Task: estimate the DFT-r2SCAN result for the H_{i}-Hf_{Si} complex in α-quartz SiO2 [P3_221] (in its lowest form at each charge) (remark: not checked against measurements).
Answer: trace of the relaxation volume tensor for q = +1, E_F at the VBM 17.5 Å³, relaxation volume for q = +1, E_F at the CBM 32.4 Å³, dE_f/dε_∥ ((001) biaxial strain, tension positive, charge state +1, E_F = E_VBM) -67 meV/%, lowest slope of formation energy vs. tensile strain among defect orientations, uniaxial stress along [100], charge +1, Fermi level at the valence band maximum -75 meV/% and upper limit over orientations of the formation energy vs. tensile strain slope, uniaxial stress along [100], charge +1, Fermi energy at the valence band edge 28 meV/%

Task: estimate the rev-vdW-DF2 result for the band of the bend of OH bonded to two Zr (mixed with the symmetric Zr-O stretch of OH bonded to two Zr; antisymmetric Zr-O stretch of OH bonded to two Zr; the 4th highest in wavenumber of 4 such; one mode per cell) at the reacting site before the step O-H* + SiMe3(NMe2) → O-SiMe3* + HNMe2 on hydroxylated monoclinic ZrO2(001), with 7.5 bridging OH per nm² (1.1 nm² cell) (remark: such values missed their lab check in r2SCAN+rVV10; less sure, as it couples to atoms that were held).
Answer: harmonic vibrational wavenumber ν̃ 490 1/cm

Task: estimate the ωB97M-V/SMD//B3LYP-D4 result for the reaction of HF with Si(NH2)3–NHBH2 (model compound for SiBN) that cleaves the Si–N linkage in aqueous solution (3 further explicit waters, etchant at 1 mol/L, associative path) (remark: this method missed its lab check; probably overstates the barrier, as another protonated group would leave first; ωB97M-V's Si-N barriers are far below those from measured etch rates).
Answer: ΔG‡ at 25 °C (maximum rise in G from the reactants or any prior minimum) 93.4 kJ/mol

Q: What does DFT-HSE06 give for the Vac_{B}-C_{B} complex in h-BN (at the measured lattice, charge -1, spin 1/2, about Cs symmetry, nucleus: B with 3 N at 1.38 to 1.47 Å, 2.86 Å from the atom with the most spin) (remark: in a test radical the isotropic part was over 25% off the all-electron value)?
A: The isotropic hyperfine parameter a for ¹¹B is -8.80 MHz and the A_dip(¹¹B) (A∥ = A_iso + 2A_dip) is 3.24 MHz.

Task: estimate the rev-vdW-DF2 result for the sulfur atom adsorbed on the Si/Ti termination of Ti5Si3(0001) (2.1 S atoms/nm², most stable site).
Answer: maximum displacement of the host atoms 0.16 Å and strain energy in the host matrix 0.26 eV

Task: estimate the PBEsol ΔSCF on r2SCAN+rVV10 geometries result for a surface Al atom (bonded to 5 O; 2.4 Å below the adsorbate-free surface's top heavy atom) beside intact adsorbed acetic acid on bare amorphous Al2O3 (coverage 0.90 per nm²) (remark: one small patch, and a learned potential made the glass; its calibration, in a metal, may not carry over; at best metastable, as a reacted form is lower).
Answer: Al 2p3/2 binding energy (referenced to the vacuum level of the adsorbate-free surface, calibrated to one measured line) 79.95 eV

Task: estimate the ωB97X-D3(BJ) result for gaseous B(iPr)3⁺ (doublet, cation of: triisopropylborane).
Answer: min. B-C distance (centre to ligand) 1.539 Å, longest B–C distance from the central atom to a ligand 1.832 Å, minimum bond angle θ(C–B–C) 110 ° and largest ∠C–B–C 136 °

Q: What does r2SCAN+rVV10//rev-vdW-DF2 give for Ni(iPr-dad)2 adsorbed on Al-terminated NiAl(100) (iPr-dad: 1,4-diisopropyl-1,4-diazabutadiene) (remark: the same calculation in rev-vdW-DF2 missed its lab check)?
A: The E_ad (negative = bound) is -3.55 eV and the formation energy referenced to solid Ni and gas-phase CH4, NH3 and H2 is 14.33 eV.

Task: estimate the DD-r2SCAN result for an As_{Se} center in zinc-blende ZnSe (net spin 0 μB at charge +1 and 1 μB at charge 0) (remark: from an extrapolated curve; such values missed their lab check).
Answer: E(q = +1, R_eq of q = 0) − E(q = +1, R_eq of q = +1) 0.42 eV

Q: What does HSE06 on r2SCAN geometries give for an O atom (bonded to 1 In, 2 Ga and 1 Zn at 1.89 to 2.16 Å) in In-Ga-Zn oxide (amorphous, 1:2:1 metal atomic ratio) (defect-free, quenched sample 6) (remark: such values missed their lab check; a learned potential made the glass)?
A: The C_Q(¹⁷O) is -2.82 MHz.

Q: What does r2SCAN+rVV10//rev-vdW-DF2 give for the reaction Ti(CH3NCH2)(N(CH3)2)2(Cp)* → Ti(N(CH3)2)2(Cp)* + CH3NCH2* on Si-terminated TiSi(210) (axes b < c < a) (remark: the same calculation in rev-vdW-DF2 missed its lab check; the barrier may be too low, as DFT didn't follow the whole path)?
A: The activation energy from the adsorbed reactant is 0.18 eV.

Task: estimate the DFT-r2SCAN result for interstitial K in InAl7N8 [Cm] (an ordered alloy) (remark: a lower state may be missing).
Answer: number of unpaired electrons in the +1 charge state 0.0 and number of unpaired electrons in the 0 charge state 1

Task: estimate the DFT-r2SCAN result for vacancy-assisted Zr migration in Ti2N [P4_2/mnm] (on Ti's site, paired with a vacancy of Ti) (remark: not checked against measurements).
Answer: E_b(solute–vacancy), with E_b > 0 for attraction 0.18 eV

Q: What does r2SCAN on HSE06 geometries give for the Li_{i}-N_{O} complex in wurtzite ZnO [P6_3mc] (charge +1, spin 1/2, about Cs symmetry, nucleus: O with 4 Zn at 1.94 to 2.01 Å, 3.24 Å from the atom with the most spin, mean of 2 alike)?
A: The e²qQ/h for ¹⁷O is -0.69 MHz and the site spin magnetisation (Voronoi-cell integration) is 0.036 electrons.

Q: What does HISS give for interstitial H in the HfO2/Si(001) interface region (0.1 Å into the amorphous HfO2 from interface 2, the lower (001) face of Si against HfO2, bonded to 1 O at charge +1, bonded to 1 H at charge -1) (remark: one site in one model; a metastable level in HSE06; its rebonding leaves an atom further out short of a bond; the defect moves or rebonds away from this site; its depth differs with its charge; the same calculation in HSE06 missed its lab check)?
A: The (0/-1) charge transition level above the Si VBM is 0.81 eV.

Q: What does ωB97M-V//ωB97X-D3(BJ) give for MoCl3F2 + HF → MoCl2F3 + HCl (gas-phase protonolysis) (remark: this method missed its lab check on transition metals' reaction enthalpies)?
A: The ΔH_r(T = 298 K) is -9.1 kJ/mol, the molar Gibbs energy change on reaction at 100 °C and a pressure of 1 bar is -12.7 kJ/mol, the molar Gibbs energy change on reaction at 200 °C and a pressure of 1 bar is -13.8 kJ/mol, the molar Gibbs energy change on reaction at 300 °C and a pressure of 1 bar is -14.8 kJ/mol and the molar Gibbs energy change on reaction at 400 °C and a pressure of 1 bar is -15.9 kJ/mol.

Q: What does rev-vdW-DF2 give for the transition state for diffusion of O into the Si/Ti-terminated C54-TiSi2(131) surface (axes a < b < c, the most weakly bound atom of an adsorbed layer of 9.5 O atoms/nm² (7 per cell), with the others left on the surface, between its most stable site on the surface and that up to 2.15 Å deep)?
A: The perpendicular height of oxygen measured from the outermost atoms of the clean surface is -0.10 Å, the shortest d(O–Si) is 1.73 Å, the shortest d(O–Ti) is 2.24 Å, the d(O–O) to the nearest other atom of the adlayer is 2.39 Å and the QTAIM charge of O is -1.56 e.

Task: estimate the LAK on r2SCAN geometries result for a Ga atom (neighbours O at 1.78, 1.83 and 1.87 Å; nearest metal Ga at 3.00 Å; 1.4 Å from the defect) with the most spin in its sphere at an O vacancy with one H 3.9 Å away (charge 0; as H on metal; the missing O was bonded to 1 In and 2 Ga; the metals nearest to the vacant site are Ga at 1.4 Å, In at 2.2 Å, In at 2.5 Å, In at 2.6 Å and In at 3.6 Å) in amorphous In-Ga oxide (In:Ga = 3:1) (remark: a learned potential made the glass; this form is never the stable one in HSE06).
Answer: s-projected atomic spin population (PAW sphere) 0.062 electrons, n_p↑ − n_p↓ within the atomic PAW sphere 0.097 electrons and l = 2 spin population in the atom's PAW augmentation sphere 0.011 electrons

Task: estimate the DFT-HSE06 result for a Pt_{i} center in CdI2-type HfS2.
Answer: closest platinum–sulfur distance, charge state +4 2.41 Å, closest platinum–sulfur distance, charge state +3 2.41 Å, closest platinum–sulfur distance, charge state +2 2.38 Å and closest platinum–sulfur distance, charge state 0 2.34 Å

Task: estimate the r2SCAN on HSE06 geometries result for the Mn_{Ga}-In_{Ga} complex in alpha-GaN (charge 0, spin 2, about Cs symmetry, nucleus: Ga with 4 N at 1.92 to 1.96 Å, 3.22 Å from the atom with the most spin, mean of 2 alike).
Answer: ⁶⁹Ga quadrupolar coupling constant C_Q 3.19 MHz and site spin magnetisation (Voronoi-cell integration) 0.014 electrons

Q: What does harmonic transition-state theory on RPBE//rev-vdW-DF2 give for Al(N(CH3)2)3* → Al(N(CH3)2)2* + N(CH3)2* on the mixed Al/Sc-terminated (111) surface of Al3Sc with 5.4 I/nm² preadsorbed (2.03 nm² cell) (remark: any barrier to entering the layer is left out; may be too fast, as any rise to the separated fragments isn't counted)?
A: The common logarithm of the reaction probability per surface collision from the gas phase at 300 °C, layer blocking not included is -22.7.

Q: What does HSE06 ΔSCF on r2SCAN+rVV10 geometries give for a surface Ga atom (bonded to 3 O, and to N of the adsorbate; 1.1 Å below the adsorbate-free surface's top heavy atom) beside the adsorbed product of the step O-Hf(NEtMe)3* + H2O → O-Hf(NEtMe)2(OH)* + HNEtMe (earlier: Hf(NEtMe)4 binds at O-H and loses NEtMe as HNEtMe) on non-crystalline InGaZnO4 carrying 6.9 OH per nm² of surface (coverage 0.86 per nm²) (remark: its lab check passed, but had no case like this; one small patch, and a learned potential made the glass; the surface is metastable, as it has a lower form; the product may have lower forms)?
A: The Ga 2p3/2 relative binding energy (substrate line set to zero) is 0.19 eV.

Task: estimate the harmonic transition-state theory on rev-vdW-DF2 result for *CH2C(CH2)NC(CH2)N decomposition to *CH2C(CH2)N + *CH2CN over the Ni/Si-terminated (010) facet of NiSi (lattice constants b < a < c) (remark: this method missed its lab check on barriers; the barrier may be too low, as DFT didn't follow the whole path).
Answer: log₁₀(k_−1/s⁻¹), reverse step, per site with θ = 1 for each reacting adsorbate, T = 300 °C 4.4

Task: estimate the PBEsol ΔSCF on HSE06 geometries result for a Ga atom (bonded to 3 N at 1.95 to 1.99 Å and 1 Ga at 2.84 Å; 1.9 Å from the defect's centre; 6.0 Å into the GaN from the interface at the Ga face (0001) of GaN) at an N vacancy (charge 0; spin moment 1 μB; 6.0 Å into the GaN from the interface at the N face (000-1) of GaN) in a stack of GaN capped with Si3N4 on its polar surfaces (remark: atoms' shifts narrowly missed their lab check; one small model of the interface).
Answer: initial-state term of the Ga 2p XPS chemical shift, measured from the mean peak position within the GaN layer of the defect-free model 0.31 eV and final-state contribution to the Ga 2p binding-energy shift relative to the mean line inside defect-free GaN -0.57 eV